Simulation summary

PET-MAD-S 1.6 (machine-learned potential) predicts that ordered Cd0.5Hg0.5S (space group R3m) has an average volume per atom of 25.8 Å³/atom.

PBE+D3 gives ordered Si0.5Ge1.5As2O (space group P1) a hole effective mass (harmonic mean over directions) of 0.377 m0 and an alloy formation enthalpy from the Cmc21 parent compounds Si2As2O and Ge2As2O of -4.299 meV per atom.

PBEsol predicts that Zn7InS8 (space group P3m1) (far pair) (remark: doubtful) has an E(pair) − E(isolated defects) of -0.670 eV.

PBE0 gives Ga2InAl3P2Sb4 (space group C2) (remark: doubtful: it includes the strain energy of another functional's geometry) an alloy formation enthalpy from the I-4m2 parent compounds In2GaPSb2 and Al2GaPSb2 of 0.582 meV per atom.

LDA predicts that zirconium ditelluride (space group P-3m1) has a density of states within about 0.4 eV of the Fermi energy of 0.351 states/eV per atom.

PBE gives an ordered Hf0.5Ti0.5Si2(001) slab (space group P2/c) (slab thickness = 4.2 Å) (remark: doubtful) a work function φ of 3.65 eV.

PBE gives an ordered Ge0.5Si0.5O2(010) slab (space group Cmmm) (slab thickness = 6.1 Å) an E_vac − E_VBM of 8.09 eV.

MACE-MPA-0 (machine-learned potential) predicts that a neutral antimony-on-arsenic antisite in RuSbAs (space group Pmn21) (-1% biaxial strain in the (010) plane of the ordered structure, 24-atom supercell, referenced to the pure elements) has an energy of formation of 0.43 eV.

PBEsol gives ordered Mg0.25Cd0.5Zn0.25S (space group P3m1) an average volume per atom of 22.8 Å³/atom.

PBEsol predicts that a neutral oxygen vacancy defect (site 2 of 6) in ordered Al1.5Ga0.5O3 (space group Cm) (30-atom host supercell, chemical potentials taken from the elemental phases) has an energy of formation of 5.88 eV.

r2SCAN+D3(BJ) predicts that a sheet of GeSSe (space group P3m1) (2 layers) has an energy of cleavage of 0.33 J m-2.

PET-MAD-S 1.6 (machine-learned potential) predicts that ordered TlAlPSb0.25As0.75 (space group P3m1) has a ΔEf of -0.17 eV/atom.

PBEsol predicts that HfZrTi4V2Si8 (space group Cmmm) has a density ρ of 5.628 g cm⁻³, a mean nearest-neighbour distance of 2.568 Å, a length of lattice vector a of 7.174 Å, a lattice parameter b of 8.583 Å, a lattice parameter c of 7.550 Å and a mean interatomic distance between zirconium and its 12 nearest neighbouring atoms of 2.803 Å.

PBEsol gives an ordered In0.4Ga0.6As(100) slab (space group C2) (slab thickness = 9.2 Å) a surface energy of 0.80 J m-2.

PBEsol predicts that a substitutional platinum dopant in cobalt (space group Fm-3m) (site fraction 1/27) has a length of lattice vector a of 3.488 Å, an average nearest-neighbor distance at the 12-coordinate dopant site of 2.515 Å and an atomic volume change ΔΩ/Ω0 of 2.027 %.

PET-OMAD-S (machine-learned potential) gives MoSiC2 (space group P-4m2) a B0 of 215 GPa.

LDA predicts that a Zn3SnMg2S3Se3(10-10) slab (space group P31m) (slab thickness = 6.0 Å) (remark: doubtful: it includes the strain energy of another functional's geometry) has a surface energy of 0.46 J m-2.

PBEsol predicts that SnTiO4 (space group I41/a) has an average volume per atom of 10.6 Å³/atom.

PBE+SOC gives an yttrium phosphide(001) slab (space group Fm-3m) (slab thickness = 22.4 Å) a density of states within about 0.2 eV of the Fermi energy of 0.096 states/eV per atom.

PBEsol predicts that BaPbAlTaO6 (space group F-43m) has a mean clamped-ion dielectric constant of 5.655, a long-wavelength refractive index n∞ averaged over polarisation directions of 2.378 and a birefringence n∥ − n⊥ relative to the optic axis of 0.000.

PBE predicts that Sn4PbSeTe4 (space group I4mm) has an average volume per atom of 32.8 Å³/atom.

RPBE predicts that ordered Sc0.25Al0.75N (space group Pm-3m) has a B0 of 218 GPa.

optB88-vdW predicts that the (001) surface of Y2O3 (space group P-421c) (11.7 Å film) (remark: doubtful: it includes the strain energy of another functional's geometry) has a surface energy of 1.49 J m-2. As measured, Y2O3 (cubic, Ia-3) has a mean surface energy of 1.66 J/m² (surface enthalpy).

HSE06@PBE gives a neutral cadmium-on-zinc antisite (site 1 of 2) in ordered Cd0.25Hg0.25Zn0.5S (space group P3m1) (+2.4% biaxial strain in the (0001) plane, 32-atom supercell) a calculated widest DOS gap near the Fermi level EF of 1.758 eV and a calculated E_LUMO − E_HOMO of 1.758 eV.

PBEsol predicts that ordered Na0.5Li0.5TiO2 (space group C2/m) has a min. internuclear distance of 2.030 Å.

PET-OMAD-S (machine-learned potential) gives K2HCl (space group R-3m) a frequency of the lowest Γ-point optical mode (negative values denote imaginary frequencies) of 90.30 cm^-1.

MACE-MPA-0+D3(BJ) (machine-learned potential) gives a sheet of Ga2TeSe (space group P3m1) (1 layer) a ΔEf of -0.37 eV/atom.

PBEsol predicts that PaS2 (space group Fm-3m) has a net spin moment of 0.33 μB per atom.

MACE-MPA-0 (machine-learned potential) predicts that InAl2B3N6 (space group Cm) has a B0 of 160 GPa.

r2SCAN gives a (11-20) film of WZrC2 (thickness ≈ 9 Å, indices referred to the ordered cell, Ta substituted for the outermost W) a density of states within about 0.2 eV of the Fermi energy of 0.456 states/eV per atom.

r2SCAN gives a neutral In vacancy (site 3 of 3) in In7Bi (space group P-6m2) (24-atom cell) a density of states within about 0.4 eV of the Fermi energy of 0.507 states/eV per atom.

PBE predicts that a neutral aluminum vacancy defect (site 3 of 4) in Al7Cu (space group R-3m) (32-atom host supercell, Al-rich regime) has an energy of formation of 0.75 eV.